Computed values

transition-state theory on PBE0-D3(BJ)//ωB97M-V gives the gas-phase reaction AlH2(vinyl) → AlH + C2H4 (remark: not checked against measurements) a log10(k∞/s⁻¹) at 200 °C of -15.7, a log10(k∞/s⁻¹) at 300 °C of -10.7 and a log10(k∞/s⁻¹) at 400 °C of -7.1.
transition-state theory on ωB97M-V//PBE0-D3(BJ) predicts that the gas-phase reaction SiH3I → SiH2 + HI (remark: not checked against measurements; the saddle lies below the separated products) has a log10(k∞/s⁻¹) at 200 °C of -16.1, a log10(k∞/s⁻¹) at 300 °C of -10.7 and a log10(k∞/s⁻¹) at 400 °C of -6.9.
transition-state theory on r²SCAN-D4//PBE0-D3(BJ) gives the gas-phase reaction Y(tBu)3 → YH(tBu)2 + Me2C=CH2 (remark: not checked against measurements; the saddle lies below the separated products) a log10(k∞/s⁻¹) at 200 °C of 7.9, a log10(k∞/s⁻¹) at 300 °C of 8.9 and a log10(k∞/s⁻¹) at 400 °C of 9.5.
transition-state theory on ωB97M(2)//PBE0-D3(BJ) gives the gas-phase reaction Ta(NtBu)H(NEt2)2 → Ta(NtBu)(NEt2) + HNEt2 (remark: not checked against measurements; the saddle lies below the separated products) a log10(k∞/s⁻¹) at 200 °C of -17.2, a log10(k∞/s⁻¹) at 300 °C of -10.6 and a log10(k∞/s⁻¹) at 400 °C of -6.1.
transition-state theory on PBE0-D3(BJ) gives the gas-phase reaction Be(OiPr)2 → BeH(OiPr) + Me2CO (remark: not checked against measurements; the saddle lies below the separated products) a log10(k∞/s⁻¹) at 200 °C of -4.8, a log10(k∞/s⁻¹) at 300 °C of -1.6 and a log10(k∞/s⁻¹) at 400 °C of 0.6.
transition-state theory on CCSD(T)//PBE0-D3(BJ) predicts that the gas-phase reaction GaCl2(StBu) → GaCl2(SH) + Me2C=CH2 (remark: not checked against measurements) has a log10(k∞/s⁻¹) at 200 °C of -9.2, a log10(k∞/s⁻¹) at 300 °C of -5.1 and a log10(k∞/s⁻¹) at 400 °C of -2.2.
transition-state theory on ωB97M(2)//PBE0-D3(BJ) gives the gas-phase reaction HfCl3(O2CH) → HfHCl3 + CO2 (remark: not checked against measurements; the saddle lies below the separated products) a log10(k∞/s⁻¹) at 200 °C of -6.6, a log10(k∞/s⁻¹) at 300 °C of -3.2 and a log10(k∞/s⁻¹) at 400 °C of -0.7.
transition-state theory on PBE0-D3(BJ) gives the gas-phase reaction Ge(NEt2)4 → GeH(NEt2)3 + EtN=CHMe (remark: not checked against measurements) a log10(k∞/s⁻¹) at 200 °C of -18.2, a log10(k∞/s⁻¹) at 300 °C of -12.6 and a log10(k∞/s⁻¹) at 400 °C of -8.8.
transition-state theory on ωB97M(2)//PBE0-D3(BJ) predicts that the gas-phase reaction Pb(OEt)2 → Pb(OH)(OEt) + C2H4 (remark: not checked against measurements) has a log10(k∞/s⁻¹) at 200 °C of -14.7, a log10(k∞/s⁻¹) at 300 °C of -9.8 and a log10(k∞/s⁻¹) at 400 °C of -6.2.
transition-state theory on ωB97M(2)//PBE0-D3(BJ) gives the gas-phase reaction Zr(MeCp)(NMe2)3 → Zr(MeCp)H(NMe2)2 + MeN=CH2 (remark: not checked against measurements; the saddle lies below the separated products) a log10(k∞/s⁻¹) at 200 °C of -7.9, a log10(k∞/s⁻¹) at 300 °C of -4.3 and a log10(k∞/s⁻¹) at 400 °C of -1.8.
transition-state theory on PBE0-D3(BJ) gives the gas-phase reaction SiH3(NHMe) → SiH4 + HN=CH2 (remark: not checked against measurements) a log10(k∞/s⁻¹) at 200 °C of -23.9, a log10(k∞/s⁻¹) at 300 °C of -17.5 and a log10(k∞/s⁻¹) at 400 °C of -13.0.
transition-state theory on ωB97M(2)//PBE0-D3(BJ) predicts that the gas-phase reaction SbH2(OiPr) → SbH2(OH) + propene (remark: not checked against measurements) has a log10(k∞/s⁻¹) at 200 °C of -14.1, a log10(k∞/s⁻¹) at 300 °C of -9.2 and a log10(k∞/s⁻¹) at 400 °C of -5.7.